Calculated properties

| crystal | symmetry | case | functional | remark | result |
|---|---|---|---|---|---|
| TiSn3O8 | Immm | Cl on O's site, site 8m at 0.24 0 0.19, in the growth that favours it most | r2SCAN with HSE06 band edges | further charges may be stable | defect formation energy at the valence band maximum (q = +1) -0.56 eV |
| IrRh3Ca2Si4 | P-4m2 | - | r²SCAN | - | Vzz at the Ir nucleus 18.1 ×10²¹ V/m²; Ir-site field-gradient asymmetry parameter 0.00 |
| Fd-3m Ge(100) on I-42d MgGeP2(001) | - | - | HSE | this method missed its lab check | conduction-band offset (Ge minus MgGeP2) -0.12 eV |
| pentlandite-type RhCo8S8 | - | - | r²SCAN | The state that began with all its spins parallel has lost its moments, and lies 2.2 meV per spin above this order in r2SCAN, which is far less than parallel spins do in the model. So its spins don't follow the model, and none of these values can be relied on | TCW -366 K |